{"compound": "chalcopyrite copper gallium sulfide", "method": "HSE06+D3", "theoretical least direct gap [eV]": 2.34, "density [g/cm³]": 4.50, "energy above competing phases [meV/atom]": -100, "measured": "band gap 2.33 eV, density 4.35 g/cm³ (gallite, calculated from X-ray cell)"}
{"compound": "Bi2SnSe4", "space_group": "R-3m, #166", "method": "HSE", "theoretical least direct gap [eV]": 0.74}
{"compound": "Cd2Ga2O5", "space_group": "Pbca", "method": "HSE", "theoretical least direct gap [eV]": 2.35}
{"compound": "TiSnSe3", "space_group": "Pnma", "method": "r²SCAN+rVV10", "theoretical least direct gap [eV]": 0.28, "theoretical band gap with spin-orbit coupling [eV]": 0.20}
{"compound": "wurtzite LiBr", "space_group": "P63mc", "method": "HSE", "theoretical least direct gap [eV]": 6.21, "measured": "LiBr (rock salt, Fm-3m): band gap 7.6 eV (mostly low-temperature values)"}
{"compound": "ordered Mg0.25Hg0.75S", "space_group": "I-42m, #121", "method": "HSE", "theoretical least direct gap [eV]": 1.35, "theoretical band gap with spin-orbit coupling [eV]": 1.34}
{"compound": "olivine-type Mg2GeS4", "method": "HSE", "theoretical least direct gap [eV]": 3.59}
{"compound": "KAlTe2", "space_group": "I4/mcm, #140", "method": "HSE", "theoretical least direct gap [eV]": 2.57, "theoretical band gap with spin-orbit coupling [eV]": 2.30}
{"compound": "Al6C3N2", "space_group": "C2/m, #12", "method": "r²SCAN", "theoretical least direct gap [eV]": 1.35}
{"compound": "Cu2MgSiSe4", "space_group": "Pmn2_1, #31", "method": "HSE", "theoretical least direct gap [eV]": 2.15}
{"compound": "TlCu2TaS4", "space_group": "Ama2, #40", "method": "HSE", "theoretical least direct gap [eV]": 2.78}
{"compound": "MgZn3Se4", "space_group": "I-42m", "method": "HSE", "theoretical least direct gap [eV]": 2.69}
{"compound": "GaSiTe", "space_group": "R-3m, #166", "method": "HSE06+D3", "theoretical least direct gap [eV]": 1.60, "theoretical band gap with spin-orbit coupling [eV]": 0.85, "density [g/cm³]": 4.92, "energy above competing phases [meV/atom]": 27}
{"compound": "Cs3ErTe3", "space_group": "C2/m, #12", "method": "HSE", "remark": "4f levels left out", "theoretical least direct gap [eV]": 2.93, "theoretical band gap with spin-orbit coupling [eV]": 2.74}
{"compound": "Bi3Te2S", "space_group": "P-3m1", "method": "HSE", "theoretical least direct gap [eV]": 0.16, "theoretical band gap with spin-orbit coupling [eV]": 0.06}
{"compound": "Ba3SiS5", "space_group": "Pnma, #62", "method": "r²SCAN+rVV10", "theoretical least direct gap [eV]": 3.21}